N on O's site in cubic Y2O3 (Ia-3) (net spin 1 μB at charge 0 and 0 μB at charge -1) was studied in HISS (remark: the host also self-traps holes; such values missed their lab check), where its vertical emission energy for radiative capture of a hole by the defect in charge state -1 equals 2.05 eV and its vertical optical ionization energy, hole to the valence band, initial charge state 0 equals 4.35 eV.
An O atom (bonded to 3 In; 3.12 Å from the defect) at an O vacancy with one H 3.7 Å away (charge -1; as H on metal; the missing O was bonded to 1 In and 2 Ga; the metals nearest to the vacant site are In at 1.5 Å, In at 2.0 Å, In at 2.4 Å, In at 3.3 Å and Ga at 3.3 Å) in In-Ga-O in the amorphous phase (In:Ga at. ratio 1:1) was studied in r2SCAN (remark: not checked against measurements; a learned potential made the glass; it may ionize in a larger cell; metals trap two of the electrons, and in HSE06 such forms are almost never as stable as charge +1; without the cell's charged background, about 0.2 eV higher per unit of positive charge; with the core hole its sign may differ), where its O 1s BE shift (initial state only) vs. mean O BE of the defect-free film equals -0.49 eV and its O 1s binding energy shift without final-state effects, relative to the same atom in the absence of the defect equals -0.05 eV.
Y on Hf's site next to interstitial Cu in monoclinic HfO2 (P21/c) (charge +1, spin 1/2, about C1 symmetry, nucleus: Hf with 7 O at 2.05 to 2.20 Å and 1 Cu at 2.55 Å, 2.55 Å from the atom with the most spin) was studied in r²SCAN on HSE06 geometries (remark: hardly checked against measurements for such a metal; the isotropic part lacks core polarization), where its isotropic hyperfine coupling constant of ¹⁷⁷Hf equals -5.95 MHz and its ¹⁷⁷Hf dipolar HFC A<sub>dip</sub> (A∥ = A<sub>iso</sub> + 2A_dip) equals -0.31 MHz.
Within r²SCAN with HSE06 band edges, Au<sub>Zn</sub> in ordered Mg<sub>0.5</sub>Zn<sub>0.5</sub>O (Pmc2<sub>1</sub>) (an ordered alloy) (remark: spin-orbit coupling matters here, and is left out; less sure for a partly filled d or f shell; the host's gap may be too narrow; this method missed its lab check) is found to have a charge-state transition level (2+/+) referenced to the VBM of 0.94 eV, a charge-state transition level (2+/+) under the CBM of 2.93 eV, a charge-state transition level (+/0) referenced to the VBM of 1.20 eV, a charge-state transition level (+/0) under the CBM of 2.67 eV, a charge-state transition level (0/-) referenced to the VBM of 2.22 eV and a charge-state transition level (0/-) under the CBM of 1.65 eV.